Computed values

Calculations on Cu10ZrLa [Pmmm] with DFT-r2SCAN yield a reflectance (450 nm) of 49 %, a reflectance (550 nm) of 55 %, a reflectance (633 nm) of 58 % and a reflectance (650 nm) of 59 %.
Calculations on ordered Ta2Ga0.5Al0.5 [P4/mcc] with DFT-r2SCAN yield a reflectance (450 nm) of 53 %, a reflectance (550 nm) of 54 %, a reflectance (633 nm) of 52 % and a reflectance (650 nm) of 52 %.
Calculations on Hf2Ge [P-62m] with DFT-r2SCAN yield a reflectance (450 nm) of 45 %, a reflectance (550 nm) of 60 %, a reflectance (633 nm) of 57 % and a reflectance (650 nm) of 57 %.
With DFT-r2SCAN, we obtain for PdRhNb6 [I4/mmm] a reflectance (450 nm) of 59 %, a reflectance (550 nm) of 69 %, a reflectance (633 nm) of 68 % and a reflectance (650 nm) of 67 %.
Calculations on GaZnTi4N2 [P-6m2] with DFT-r2SCAN yield a reflectance (450 nm) of 50 %, a reflectance (550 nm) of 51 %, a reflectance (633 nm) of 51 % and a reflectance (650 nm) of 52 %.
With DFT-r2SCAN, we obtain for CuPtPdSc [F-43m] a reflectance (450 nm) of 47 %, a reflectance (550 nm) of 50 %, a reflectance (633 nm) of 58 % and a reflectance (650 nm) of 59 %.
Calculations on Ag4Cu [P4/nmm] with DFT-r2SCAN yield a reflectance (450 nm) of 74 %, a reflectance (550 nm) of 89 %, a reflectance (633 nm) of 94 % and a reflectance (650 nm) of 94 %.
With DFT-r2SCAN, we obtain for Hf4Ir3Pd [Pm] a reflectance (450 nm) of 48 %, a reflectance (550 nm) of 46 %, a reflectance (633 nm) of 46 % and a reflectance (650 nm) of 46 %.
Calculations on GaFe6Si [P4/mmm] with DFT-r2SCAN yield a reflectance (450 nm) of 54 %, a reflectance (550 nm) of 65 %, a reflectance (633 nm) of 68 % and a reflectance (650 nm) of 67 %.
With DFT-r2SCAN, we obtain for Ga2ZrSc2 [P4/mbm] a reflectance (450 nm) of 41 %, a reflectance (550 nm) of 40 %, a reflectance (633 nm) of 49 % and a reflectance (650 nm) of 51 %.
Calculations on Sc3As2Te [I4/mmm] with DFT-r2SCAN yield a reflectance (450 nm) of 37 %, a reflectance (550 nm) of 36 %, a reflectance (633 nm) of 34 % and a reflectance (650 nm) of 34 %.
Calculations on Ti5Fe6Al [Immm] with DFT-r2SCAN yield a reflectance (450 nm) of 61 %, a reflectance (550 nm) of 58 %, a reflectance (633 nm) of 57 % and a reflectance (650 nm) of 56 %.
Calculations on Sn2CuTlS4 [Cmcm] with DFT-r2SCAN yield a reflectance (450 nm) of 33 %, a reflectance (550 nm) of 26 %, a reflectance (633 nm) of 25 % and a reflectance (650 nm) of 24 %.
Calculations on L12 Al3Y with DFT-r2SCAN yield a reflectance (450 nm) of 66 %, a reflectance (550 nm) of 62 %, a reflectance (633 nm) of 60 % and a reflectance (650 nm) of 60 %.
With DFT-r2SCAN, we obtain for AuAgCu4 [F-43m] a reflectance (450 nm) of 61 %, a reflectance (550 nm) of 67 %, a reflectance (633 nm) of 63 % and a reflectance (650 nm) of 64 %.
Calculations on Mg2Nb2Ir3 [R-3m] with DFT-r2SCAN yield a reflectance (450 nm) of 49 %, a reflectance (550 nm) of 48 %, a reflectance (633 nm) of 51 % and a reflectance (650 nm) of 51 %.
Calculations on LaPd15Bi4 [P4/mmm] with DFT-r2SCAN yield a reflectance (450 nm) of 60 %, a reflectance (550 nm) of 60 %, a reflectance (633 nm) of 64 % and a reflectance (650 nm) of 64 %.
With DFT-r2SCAN, we obtain for PtPdNiHf [Pmmm] a reflectance (450 nm) of 61 %, a reflectance (550 nm) of 60 %, a reflectance (633 nm) of 61 % and a reflectance (650 nm) of 62 %.
Calculations on Pt2RhHf [P4/mmm] with DFT-r2SCAN yield a reflectance (450 nm) of 57 %, a reflectance (550 nm) of 48 %, a reflectance (633 nm) of 53 % and a reflectance (650 nm) of 53 %.
With DFT-r2SCAN, we obtain for Mn4WNb [F-43m] a reflectance (450 nm) of 54 %, a reflectance (550 nm) of 57 %, a reflectance (633 nm) of 59 % and a reflectance (650 nm) of 59 %.
With DFT-r2SCAN, we obtain for Sn3Pd12Sc [P4/mmm] a reflectance (450 nm) of 61 %, a reflectance (550 nm) of 65 %, a reflectance (633 nm) of 64 % and a reflectance (650 nm) of 64 %.
Calculations on Y5Te5Se2 [C2/m] with r²SCAN+rVV10 yield a reflectance (450 nm) of 36 %, a reflectance (550 nm) of 27 %, a reflectance (633 nm) of 24 % and a reflectance (650 nm) of 24 %.
With DFT-r2SCAN, we obtain for MgNi7As2 [I4/mmm] a reflectance (450 nm) of 52 %, a reflectance (550 nm) of 60 %, a reflectance (633 nm) of 63 % and a reflectance (650 nm) of 63 %.
Calculations on Ga2Ru3Mo [P4/mmm] with DFT-r2SCAN yield a reflectance (450 nm) of 55 %, a reflectance (550 nm) of 55 %, a reflectance (633 nm) of 53 % and a reflectance (650 nm) of 53 %.
Calculations on AlCuZr2 [Amm2] with DFT-r2SCAN yield a reflectance (450 nm) of 40 %, a reflectance (550 nm) of 49 %, a reflectance (633 nm) of 48 % and a reflectance (650 nm) of 49 %.
Calculations on D022 Al3V [I4/mmm] with DFT-r2SCAN yield a reflectance (450 nm) of 57 %, a reflectance (550 nm) of 59 %, a reflectance (633 nm) of 53 % and a reflectance (650 nm) of 53 %.
Calculations on Pd4YSr [F-43m] with DFT-r2SCAN yield a reflectance (450 nm) of 51 %, a reflectance (550 nm) of 50 %, a reflectance (633 nm) of 61 % and a reflectance (650 nm) of 62 %.
With DFT-r2SCAN, we obtain for Ag2Ca3 [Immm] a reflectance (450 nm) of 66 %, a reflectance (550 nm) of 73 %, a reflectance (633 nm) of 77 % and a reflectance (650 nm) of 78 %.
Calculations on Al2PtPd2IrTi2 [P-4m2] with DFT-r2SCAN yield a reflectance (450 nm) of 40 %, a reflectance (550 nm) of 41 %, a reflectance (633 nm) of 40 % and a reflectance (650 nm) of 42 %.
With DFT-r2SCAN, we obtain for AuSc [Cmcm] a reflectance (450 nm) of 38 %, a reflectance (550 nm) of 52 %, a reflectance (633 nm) of 64 % and a reflectance (650 nm) of 64 %.
With DFT-r2SCAN, we obtain for Al12Pd6Sr [R-3m] a reflectance (450 nm) of 59 %, a reflectance (550 nm) of 60 %, a reflectance (633 nm) of 59 % and a reflectance (650 nm) of 60 %.
With DFT-r2SCAN, we obtain for SrIr2Al5 [Immm] a reflectance (450 nm) of 45 %, a reflectance (550 nm) of 50 %, a reflectance (633 nm) of 62 % and a reflectance (650 nm) of 64 %.